DFT results

crystal; symmetry; case; functional; remark; result
Al2CuPt3; P3m1, no. 156; -; r²SCAN; without LO-TO splitting; top optical phonon 404 cm-1
Ga2Hf3N2Nb; P3m1, no. 156; -; HISS; -; calculated band gap 0.0 eV
ordered Ba0.5Sr0.5Ca2LaNi; I4/mmm, no. 139; -; AM05; -; volume 34 Å³/atom
ordered Ge0.5Sn0.5VC; P3m1, no. 156; lattice fixed to that of GeSi2C2Sn; GGA-PBEsol; -; lowest optical phonon at the zone centre (negative if imaginary) 48.30 cm⁻¹
Cu2GaGeLa; I4mm, no. 107; -; GGA-PBEsol; -; volume 18 Å³/atom
In2Rh; Cmc21, no. 36; uniaxial [001] strain of +3%; r²SCAN; -; lowest optical phonon at the zone centre (negative if imaginary) 33.03 cm⁻¹
ordered Ge0.75Si0.25O2; Cmmm, no. 65; -; r²SCANh; -; calculated smallest direct gap 4.103 eV
LiNbPtCd; F-43m; -; DFT-LDA; -; volume 15 Å³/atom
Al3As5B2; Imm2, no. 44; biaxial ε∥ = +3%, (100) plane; PET-MAD-S 1.6+D3(BJ) (machine-learned potential); -; volume 20 Å³/atom
CMoNNb; R3m, no. 160; under 2.5 GPa; TPSS; -; "density of states within about 0.2 eV of the Fermi level 0.426 states/eV per atom; mean Fermi velocity 4.845 10⁵ m/s"
Cl2HfI4K2; C2/m, no. 12; uniaxial [001] strain of -2.4%; evGW@r²SCAN; -; calculated band gap 4.9 eV
cubic KO3Ta; -; uniaxial [110] strain of +0.5%; r²SCAN; -; "energy relative to the unstrained cell 0.247 meV/atom; uniaxial stress, positive in tension 1.511 GPa"
Pt4Sb4Zr3; I-42m, no. 121; -; HSE; -; calculated smallest direct gap 1.912 eV
ordered CsAuSe1.5S0.5; Amm2, no. 38; -; GGA-PBEsol; -; calculated band gap 0.8 eV
NaAgCaPbCl6; R3; -; r²SCAN; -; "density 3.608 g/cm³; mean distance to the nearest neighbour 2.733 Å; lattice constant a 7.046 Å; lattice constant c 18.97 Å; mean distance from Na to its 6 nearest neighbours 2.812 Å; mean distance from Ag to its 6 nearest neighbours 2.792 Å"
AgAuCuTaTe4; P222, no. 16; -; HISS; -; calculated band gap 1.8 eV
Al3BW8; P422, no. 89; -; MACE-MPA-0 (machine-learned potential); -; volume 15 Å³/atom
Cu3Hf2Rh; P4mm, no. 99; -; r²SCAN; without LO-TO splitting; top optical phonon 205 cm-1
AgCuHgS4Sn; I-4, no. 82; biaxial ε∥ = +1.5%, (001) plane; PET-MAD-S 1.6 (machine-learned potential); -; lowest optical phonon at the zone centre (negative if imaginary) 36.58 cm⁻¹
GeSnO3; R-3; -; HSE; -; calculated smallest direct gap 3.767 eV
BaF4Hg; P4/mmm, no. 123; -; GGA-PBEsol; -; volume 17 Å³/atom
FeGe3Rh4; P4/mmm, no. 123; lattice fixed to that of FeCo4Ge3; r²SCAN; -; net moment 0.5 μB/atom
HfSn2; I4/mcm, no. 140; -; r²SCAN; -; energy of formation -0.1 eV/atom
AlB2N2P; I-4m2, no. 119; -; r²SCAN; -; "lowest optical phonon at the zone centre (negative if imaginary) 283.7 cm⁻¹; mean lattice thermal conductivity at 300 K 42.67 W/(m K); lattice thermal conductivity across the c axis at 300 K 50.78 W/(m K); mean lattice thermal conductivity at 300 K with a single isotope of each element 43.86 W/(m K)"
P2SSe2; C2/m, no. 12; -; r²SCAN+D3(BJ); -; volume 22 Å³/atom
BaBi2Ca4O2; Pmm2, no. 25; -; HISS+SOC; doubtful: the cell and its end members may not have kept one structure; energy of mixing from Ba5Bi2O2 and Ca5Bi2O2 in the P4/mmm structure 51.19 meV/atom
Br2CuF2K2; C2/m, no. 12; -; PBEsol+U; doubtful; mean electron mass 3.18 m_e
Cs3NaTe; Pm-3m; -; GGA-PBEsol; doubtful; "mean electronic relative permittivity 7.887; long-wavelength refractive index (mean over directions) 2.808"
ordered In0.25Ga0.75Te0.5S0.5; P3m1, no. 156; under 3 GPa; vdW-DF3-opt1; -; volume 25 Å³/atom
Cl5Fr2OW; I4mm, no. 107; biaxial ε∥ = +2%, (001) plane; r²SCAN; -; "energy relative to the unstrained cell 1.395 meV/atom; mean in-plane stress, positive in tension 0.287 GPa"
Na2OP2Pt2S7; Cm, no. 8; -; WC; -; volume 22 Å³/atom
ordered Ag2TiSe0.5S0.5Te2; Cm, no. 8; -; r²SCAN; -; "mean distance from Se to its 4 nearest neighbours 2.571 Å; mean distance from S to its 4 nearest neighbours 2.462 Å"